[r2SCAN+rVV10] Ge(100)-(2×1) with the dangling bond of every dimer atom saturated by one H, F atom (bonded to Ge of the surface; 0.1 Å above the adsorbate-free surface's top heavy atom) of reacted ClF3 (split into ClF (on H) and 2 × F (on Ge)), θ = 0.78 nm⁻² (remark: other products may be lower): F(adsorbate)-Ge(surface) bond distance = 1.79 Å